First-principles data

Formula  Space group  Method  Average Bader volume per Ta atom [Å³]  Average Bader volume per Se atom [Å³]  Average Bader volume per I atom [Å³]  Average Bader volume per Br atom [Å³]
trigonal Ta3SeIBr6  P3m1, #156  r²SCAN+rVV10  14.4  28.4  36.0  30.5